At the RPBE ΔSCF on r²SCAN+rVV10 geometries level, a surface Ti atom (bonded to 5 N, and to O of the adsorbate; 0.1 Å above the adsorbate-free surface's top heavy atom; one of 2 alike) beside intact adsorbed O2 on clean TiN(100) (surface concentration Γ = 0.86 nm⁻²) (remark: its lab check passed, but had no case like this) shows a core-level Ti 2p3/2 binding-energy shift (relative to the substrate's own line) of 0.47 eV.

At the PBEsol ΔSCF on r²SCAN+rVV10 geometries level, a surface Ti atom (bonded to 7 Si, and to Ga of the adsorbate; level with the adsorbate-free surface's top heavy atom) beside reacted GaEt3 (split into C4H10Ga (on Si and Ti) and C2H5 (on Si and Ti)) on bare C54-TiSi2(001) (coverage 0.64 per nm²) (remark: its lab check passed, but had no case like this; the thin slab distorts; the surface is metastable, as it has a lower form; other products may be lower) shows a core-level Ti 2p3/2 binding-energy shift (relative to the substrate's own line) of 0.57 eV.

At the HSE06 ΔSCF on r²SCAN+rVV10 geometries level, a Ti atom (in C9H21O6Ti; bonded to 3 O, and to 2 O of the surface) of the adsorbed product of the step O-Ti(OiPr)3* + O3 → O-Ti(OiPr)2(OCMe2-OOOH)* (earlier: Ti(OiPr)4 binds at O-H and loses OiPr as iPrOH) on hydroxylated anatase TiO2(001), with 4.7 terminal OH per nm² (coverage 0.78 per nm²) (remark: not checked against measurements; the real surface's full reconstruction is left out; the product may have lower forms; less sure for a transition metal in a compound) shows a core-level Ti 2p3/2 binding-energy shift (relative to Ti bonded to 4 O in gaseous Ti(OiPr)4) of 0.40 eV.

At the RPBE ΔSCF on r²SCAN+rVV10 geometries level, a Ti atom (in C8H23N4Ti; bonded to H and 4 N) of reacted Ti(NMe2)4 (split into C8H23N4Ti (on W) and H (on W)) on W(110) (clean surface) (surface concentration Γ = 0.88 nm⁻²) (remark: not checked against measurements; other products may be lower; less sure for a transition metal in a compound) shows a core-level Ti 2p3/2 binding-energy shift (relative to Ti bonded to 4 N in gaseous Ti(NMe2)4, after adding the adsorbate-free surface's work function) of -0.85 eV.

According to PBEsol ΔSCF on r²SCAN+rVV10 geometries, a Ti atom (bonded to 4 N, and to O of the surface) of intact adsorbed Ti(NMe2)4 on (111) surface of iridium with 25% of its fcc hollows occupied by oxygen in a 2×2 superstructure (surface concentration Γ = 0.98 nm⁻²) (remark: not checked against measurements; partly dissociated, with a bond stretched by over 18%; less sure for a transition metal in a compound) has a core-level Ti 2p3/2 binding-energy shift (relative to Ti bonded to 4 N in gaseous Ti(NMe2)4, after adding the adsorbate-free surface's work function) of 0.52 eV.

At the r²SCAN ΔSCF on r²SCAN+rVV10 geometries level, a Ti atom (in Cl3Ti; bonded to 3 Cl, and to 3 O of the surface) of the adsorbed product of the step O-H* + TiCl4 → O-TiCl3* + HCl on hydroxylated α-Al₂O₃(0001) slab carrying 15.3 bridging OH groups per square nanometer of surface (surface concentration Γ = 0.73 nm⁻²) (remark: not checked against measurements; the product may have lower forms; less sure, as electrons probably drifted into a level that the hole pulls down; less sure for a transition metal in a compound) shows a core-level Ti 2p3/2 binding-energy shift (relative to Ti bonded to 4 Cl in gaseous TiCl4) of -2.95 eV and a final-state (screening) part of the Ti 2p3/2 shift (relative to Ti bonded to 4 Cl in gaseous TiCl4) of -1.24 eV.

According to PBEsol ΔSCF on r²SCAN+rVV10 geometries, a Ti atom (bonded to 4 O) of gaseous tetraisopropoxotitanium (Ti(OiPr)4) (isolated molecule) (remark: less sure for a transition metal in a compound) has a core-level Ti 2p3/2 binding-energy shift (relative to Ti bonded to 4 Cl in gaseous TiCl4) of -2.58 eV.

According to RPBE ΔSCF on r²SCAN+rVV10 geometries, a Ti atom (in Cl2Ti; bonded to 2 Cl, and to 2 O and Mo of the surface) of reacted TiCl4 (split into Cl2Ti (on Mo and O) and 2 × Cl (on Mo)) on Mo(110) slab with a p(2×1) array of O adatoms in threefold-coordinated hollows (½ monolayer) (surface concentration Γ = 0.89 nm⁻²) (remark: not checked against measurements; other products may be lower; less sure for a transition metal in a compound) has a core-level Ti 2p3/2 binding-energy shift (relative to Ti bonded to 4 Cl in gaseous TiCl4, after adding the adsorbate-free surface's work function) of -4.22 eV.